Simulation summary

Task: estimate the DFT (r2SCAN) result for HfMoInN (P-3m1, no. 164).
Answer: calculated band gap 0.00 eV

Q: What does GAM give for Al4As3Bi (P-43m, no. 215) (on the lattice of Ga4As3Bi) (remark: without LO-TO splitting)?
A: The top optical phonon is 352 cm-1.

Task: estimate the DFT (r2SCAN) result for AlB5N6 (P3m1, no. 156) (+2.25% biaxial strain in the (0001) plane, other dimensions held).
Answer: mean distance to the nearest neighbour 1.581 Å, shortest distance from N to its first shell of neighbours 1.532 Å and longest distance from N to its first shell of neighbours 1.652 Å

Task: estimate the r2SCAN+D3(BJ)-ATM result for CaYAgS3 (C2/m, no. 12).
Answer: mean electron mass 0.43 m_e

Q: What does vdW-DF2 give for Ti2W (I4/mmm, no. 139) (+3% biaxial strain in the (001) plane, other dimensions held)?
A: The calculated band gap is 0.00 eV.

Task: estimate the PET-OMat-S+D3(BJ) (machine-learned potential) result for ZnIn3BiTe4 (P1).
Answer: lowest optical phonon at the zone centre (negative if imaginary) 42.93 cm⁻¹

Task: estimate the DFT-PBEsol result for BaCaAuBi (F-43m).
Answer: mean electron mass 0.11 m_e

Q: What does hybrid DFT (HSE06) give for PdCu4Sb (F-43m) (+1.12% shear strain between [001] and [110])?
A: The lowest optical phonon at the zone centre (negative if imaginary) is 31.62 cm⁻¹.